Simulation summary

Sc replacing Sr (Sc(Sr)) in strontium gold oxide SrAu2O4 [#88] (1 out of 4) was studied in DFT-r2SCAN (remark: doubtful: the moment doesn't fit the electron count, so bands are partly filled on this k-mesh), where its net spin moment of the cell equals 0.776 μB and its largest spin moment on one atom equals 0.086 μB.

Na2Ge2Se5 [#63] was studied in PET-MAD-S 1.6 (machine-learned potential), where its formation energy equals -0.71 eV per atom.